Computed values

Crystal	Symmetry	Case	measured	Functional	Remark	ΔE_f [eV/atom]
NbMoCo	Ima2	-	-	PW91	doubtful: it includes the strain energy of another functional's geometry	-0.09
palmierite-type Ba3Nb2O8	R-3m	-	-	DFT-PBE	-	-2.92
cubic strontium stannate	Pm-3m	-	-	MACE-MPA-0 (machine-learned potential)	-	-2.34
In2AlP3	P3m1	-	-	DFT-PBE	-	-0.36
GaAlS3	Cm	-	-	DFT-PBEsol	-	-0.84
WMo2N3	P-6m2	-	-	DFT-PBE	doubtful: it includes the strain energy of another functional's geometry	-0.33
Na2TaNbS6	Fm-3m	-	-	DFT-PBE	-	-0.83
VMo3S6Se2	Pm	-	-	r2SCAN+D3(BJ)	-	-0.97
PdTa2S2Se4	C2/m	-	-	DFT (LDA)	doubtful: it includes the strain energy of another functional's geometry	-0.79
CaHfH6	R-3m	-	-	revPBE	doubtful: it includes the strain energy of another functional's geometry	-0.18
InGaAlAs3	P3m1	-	-	DFT-PBE	-	-0.33
ordered Hf0.5Zr0.5O2	C2/m	-	-	LAK	doubtful: it includes the strain energy of another functional's geometry	-3.83
KLaRu2S6	P4/mmm	-	-	MACE-MPA-0 (machine-learned potential)	-	-0.76
HoCoZn2P3	Amm2	-	-	DFT-PBE	-	-0.56
Pb3Si3N8	Pm	-	-	DFT-PBE	doubtful: it includes the strain energy of another functional's geometry	0.19
Sc2InN3	C2/m	C2/m chemical order, 44% hetero-pairs	-	LAK	doubtful: it includes the strain energy of another functional's geometry	-1.36
Co2ZrSn2	I4/mmm	-	-	AM05	doubtful: it includes the strain energy of another functional's geometry	-0.07
SrAg2ZrSn2	R3m	-	-	rev-vdW-DF2	-	-0.32
ordered Mg0.5Zn0.5Te	P3m1	-	-	DFT-PBE	-	-0.65
Li4AgInSn2	R-3m	-	-	PET-OMat-S (machine-learned potential)	-	-0.32
ordered In0.5Al0.5P	P3m1	-	-	DFT-PBEsol	doubtful: it includes the strain energy of another functional's geometry	-0.37
TiPd3Si3Ge	Pm	-	-	DFT-PBEsol	doubtful: it includes the strain energy of another functional's geometry	-0.51
GaC2N	P2221	-	-	rSCAN	doubtful: it includes the strain energy of another functional's geometry	0.67
GaAlBN3	Cm	-	-	DFT (LDA)	-	-0.81
lithium aluminum disulfide	Pmmm	-	-	PET-OMAD-S (machine-learned potential)	-	-0.89
α-quartz-type GaAsO4	P3121	-	formation enthalpy = -240.6 kcal/mol (298 K)	DFT-PBE	doubtful: it includes the strain energy of another functional's geometry	-1.38
Zn7GeO8	Cm	-	-	PW91	doubtful: it includes the strain energy of another functional's geometry	-1.26
SrCaZrTiO6	Pmm2	-	-	MACE-MPA-0 (machine-learned potential)	-	-3.29
Li2SrNb2Se7	I4/mmm	-	-	MACE-MPA-0 (machine-learned potential)	-	-0.91
PdNiGe	P3m1	-	-	DFT-PBE	-	-0.30
In2GaSe3	P-3m1	-	-	DFT-PBEsol	-	-0.43
PbSrSn2O6	P-6m2	-	-	BLYP	doubtful: it includes the strain energy of another functional's geometry	-1.45